Simulation summary

gaseous Ga(SiH3)⁻, doublet, anion of: (silyl)gallium; ωB97X-D3(BJ); d(Ga–Si): 2.545 Å
homogeneous gas-phase silylation step GaF3 + SiH4 → Ga(SiH3)F2 + HF; ωB97X-D3(BJ); r(Ga–Si) for the bond formed in the first product: 2.37 Å; Mayer bond order of the new Ga-Si bond in the first product: 0.96; Hirshfeld stockholder charge on the first product's gallium atom: 0.57 e; length of the new hydrogen–fluorine bond in the second reaction product: 0.93 Å; Mayer's bond order for the new hydrogen-fluorine bond in the second-listed product: 0.97